First-principles data

Cu2CoBr5 (Cm) | r²SCAN+U+rVV10 | Cu 3d partial density of states at the Fermi level per eV per Cu atom: 0.77 | Co 3d partial density of states at the Fermi level per eV per Co atom: 0.023 | Br 4p partial density of states at the Fermi level per eV per Br atom: 0.26
DyNiGe2 (#71) | r2SCAN | Dy 5d partial density of states at the Fermi level per eV per Dy atom: 0.47 | Ni 3d partial density of states at the Fermi level per eV per Ni atom: 0.37 | Ge 4s partial density of states at the Fermi level per eV per Ge atom: 0.034 | Ge 4p partial density of states at the Fermi level per eV per Ge atom: 0.22
NiRu2Al3 (#123) | r2SCAN | Ni 3d partial density of states at the Fermi level per eV per Ni atom: 0.42 | Ru 4d partial density of states at the Fermi level per eV per Ru atom: 0.98 | Al 3p partial density of states at the Fermi level per eV per Al atom: 0.16
Ni3V(PO4)4 (#6) | r²SCAN+U | Ni 3d partial density of states at the Fermi level per eV per Ni atom: 0.11 | V 3d partial density of states at the Fermi level per eV per V atom: 0.030 | P 3p partial density of states at the Fermi level per eV per P atom: 0.003 | O 2p partial density of states at the Fermi level per eV per O atom: 0.077